Calculated properties

With PBEsol (partly with r2SCAN force constants) + T-matrix and Boltzmann transport, we obtain for Hf on C's site in 4H-SiC in P63mc (4H polytype, hexagonal (h) C site, charge +2, Hf relaxed off the site, like an interstitial beside a vacancy, no free-carrier scattering, 1e20 defects/cm³) (remark: the same calculation in r2SCAN missed its lab check on dopants that give free carriers; the defect's scattering is probably a little low; from a small supercell, whose images affect the defect strongly) an in-plane (⊥ c) lattice thermal conductivity at 300 K of 89.6 W m⁻¹ K⁻¹ and a lattice thermal conductivity along the c axis at 300 K of 85.2 W m⁻¹ K⁻¹.